crystal  case  functional  remark  lower limit of log10 of the uptake rate on W(110) over that on SiO2 (150 °C)  upper limit of log10 of the uptake rate on W(110) over that on SiO2 (150 °C)
bare W(110) versus amorphous SiO2 with 4.1 OH per nm²  initial uptake of trimethylaluminium after the inhibitor acetic acid (100 Pa; a full layer wherever it stays), precursor at 10 Pa  transition-state theory on rev-vdW-DF2//r2SCAN+rVV10 (no better than guessing on published processes)  this method missed its lab check on sticking probabilities; first steps on ideal surfaces, not a film's selectivity; one patch of a glass that a learned potential made; the limits are for a further step that takes 1 s or no time; the slab has a lower form; this approach missed its lab check on selectivity; uptake on SiO2 may be too low; uptake on W(110) is rough  -23.1  -19.3